Calculated properties

Calculations on the (010) surface of TaNbAsP (space group Pc) (4.8 Å film) with r2SCAN yield a mean distance to the nearest neighbour of 2.513 Å, a distance between the film's outermost nuclei of 4.082 Å and a shortest distance between two atoms of 2.438 Å.
Calculations on the yttrium scandium indium nitride Y2Sc3In3N8 (space group Pmm2, No. 25) with PET-OMat-S (machine-learned potential) yield a shear modulus (Hill average) of 102.1 GPa, a Young's modulus (Hill average) of 254.2 GPa, a Poisson's ratio (Hill average) of 0.245, a longitudinal speed of sound in a polycrystal of 6.994 km/s, a transverse speed of sound in a polycrystal of 4.065 km/s and an elastic Debye temperature of 572.3 K.
With BLYP, we obtain for Sn_i (q = 0) in intermetallic AuSn2 (space group Fm-3m, No. 225) (simulation box of 24 atoms) a density of states within about 0.4 eV of the Fermi level of 0.475 states/eV per atom.
With HSE06@PBE, we obtain for a (10-10)-oriented surface of ordered Si0.5Sn0.5 (space group P6_3mc, No. 186) (3.7 Å slab, dangling bonds saturated with H) an electron affinity of 3.18 eV.
Calculations on Cd_i (q = 0) in H2CdO2 (space group P-3m1, No. 164) (+1% biaxial epitaxial strain on (0001) (ordered-phase indexing), 45-atom simulation cell, elemental phases as reference) with PBE+D3(BJ) yield a defect formation energy of 2.09 eV.
With PET-MAD-S 1.6 (machine-learned potential), we obtain for a (11-20)-oriented surface of ordered Hg0.5Zn0.5S (space group P3m1, No. 156) (5.9 Å thin film) a surface energy of 0.31 J/m².
Calculations on a (100)-oriented surface of tin germanide SnGe5 (space group C2/m, No. 12) (12.5 Å slab, dangling bonds saturated with H) with HSEsol (remark: doubtful: the step to a band edge, which was taken from another method's bands, may not hold here) yield a theoretical band gap of 0.76 eV.
With PBEsol, we obtain for a slab model of the (110) surface of intermetallic FeRh (roughly 8 angstroms thick) a lattice constant a of 2.966 Å, a lattice constant b of 4.195 Å, a mean distance to the nearest neighbour of 2.527 Å and a height between the outermost atoms of 6.385 Å.
Calculations on a (100)-oriented surface of intermetallic CoNiCu (space group I4mm, No. 107) (6.2 Å thin film) with PBEsol yield a mean distance to the nearest neighbour of 2.379 Å, a distance between the film's outermost nuclei of 4.897 Å and a shortest distance between two atoms of 2.322 Å.
With vdW-DF-C09, we obtain for V_As (q = 0) in Nb2CAs MAX phase (space group P6_3/mmc, No. 194) (simulation box of 32 atoms) a density of states within about 0.4 eV of the Fermi level of 0.398 states/eV per atom.
With PBE, we obtain for a (110)-oriented surface of zinc-blende CdS (4.2 Å thin film) a theoretical smallest direct gap of 2.097 eV. In experiments on bulk CdS (zincblende, F-43m), the band gap is 2.4 eV (300 K, direct).
With r2SCAN, we obtain for the (010) surface of SnGe2C3 (space group Imm2) (5.0 Å film, hydrogen-capped) a theoretical smallest direct gap of 2.936 eV.
Calculations on a (101)-oriented surface of lithium copper sulfide LiCuS (space group P4_2/mmc, No. 131) (12.7 Å thin film) with PBE+D3 yield an ionization potential of 3.48 eV.
With PBE+D3(BJ), we obtain for a (11-20)-oriented surface of CuPt-ordered Ga0.5Al0.5As (8.1 Å thin film) (remark: doubtful: it includes the strain energy of another functional's geometry) a surface energy of 0.86 J/m².
Calculations on Br_Cl (q = 0) (site 2 of 2) in a sheet of Zr4N4Cl3Br (simulation box of 36 atoms) with r²SCAN+D3(BJ) (remark: doubtful) yield an electron affinity of 4.56 eV.
Calculations on ordered Al1.5Ga0.5O3 (space group R3, No. 146) with SevenNet-l3i5 (machine-learned potential) yield a volume of 9.1 Å³ per atom.
Calculations on V_As (q = 0) (next to 3 Ga and 1 In) in indium gallium aluminum arsenide InGa2AlAs4 (space group P3m1, No. 156) (simulation box of 32 atoms) with PBE+D3(BJ) (remark: doubtful) yield a net spin moment of the cell of 0.294 μB and a largest spin moment on one atom of 0.040 μB.
Calculations on Si2CGe (space group P-4m2) with PBEsol yield a volume of 15.0 Å³ per atom.
With PET-MAD-S 1.6+D3(BJ) (machine-learned potential), we obtain for a (010)-oriented surface of orthorhombic ZnGeN2 (16.2 Å thin film) a surface energy of 2.09 J/m².
Calculations on a (100)-oriented surface of In3P2As (space group Imm2, No. 44) (4.2 Å thin film) with PBEsol yield an electron affinity of 3.65 eV.
Calculations on a slab model of the (110) surface of ordered Ta0.5Nb0.5C (~11 Å thick ({100} of the parent cubic lattice), outermost Nb replaced by W) with revPBE yield a theoretical band gap of 0.00 eV.
With GFN1-xTB (tight binding), we obtain for GeSi7 (space group R3) a density of states within about 0.4 eV of the Fermi level of 0.232 states/eV per atom.
With PBE, we obtain for Cu_i (q = 0) in lanthanum scandium niobium oxide LaScNb2O8 (space group I-4, No. 82) (simulation box of 24 atoms) a largest shift of a host atom of 0.185 Å.
With PBEsol, we obtain for a (11-20)-oriented surface of magnesium nickel oxide MgNiO2 (space group R-3m, No. 166) (6.0 Å thin film) (remark: doubtful) a theoretical band gap of 0.00 eV.
With PBEsol, we obtain for a (11-20)-oriented surface of copper indium selenide CuInSe2 (space group P3m1, No. 156) (8.1 Å thin film) an electron affinity of 4.43 eV. Experiment gives CuInSe2 (I-42d) an electron affinity of 4.58 eV.
Calculations on a (11-20)-oriented surface of scandium tantalum carbide ScTaC2 (space group R-3m, No. 166) (6.3 Å thin film) with PBEsol yield a mean distance to the nearest neighbour of 2.090 Å, a distance between the film's outermost nuclei of 4.699 Å and a shortest distance between two atoms of 2.026 Å.
Calculations on Ni_Co in cobalt platinum silicide CoPtSi4 (space group R-3m, No. 166) (1 in every 4 substituted) with PBE yield a substitution energy of 0.43 eV.
With PBE+D3(BJ), we obtain for WMoSe4 (space group P-6m2) a shear modulus (Hill average) of 43.52 GPa, a Young's modulus (Hill average) of 104.0 GPa, an elastic constant C11 of 193.2 GPa, an elastic constant C12 of 39.21 GPa, an elastic constant C13 of 13.44 GPa and an elastic constant C33 of 67.13 GPa.
Calculations on Zn substituting for Ga (site 1 of 3) in Ga3AlO6 (space group R3) (1 in 12) with PBEsol yield a net spin moment of the cell of 1 μB and a largest spin moment on one atom of 0.120 μB.
Calculations on the (100) surface of TiVO4 (space group Cmmm) (9.7 Å film) with r2SCAN yield a density of states within about 0.2 eV of the Fermi level of 0.198 states/eV per atom, a spin polarisation near the Fermi level of 99.24 % and a largest spin moment on one atom of 1.058 μB.
Calculations on ordered In0.5Al0.5Sb (space group P3m1, No. 156) with r2SCAN yield a volume of 32.3 Å³ per atom.
With r2SCAN, we obtain for a (11-20)-oriented surface of lead zinc sulfide PbZnS2 (space group R3m, No. 160) (3.9 Å thin film) an ionization potential of 5.42 eV.